Simulation summary

Calculations on rhombohedral Zn$_{2}$Pb$_{2}$MgS$_{5}$ in R3m with PBEsol yield a m$_{e}$* of 0.25 m_e.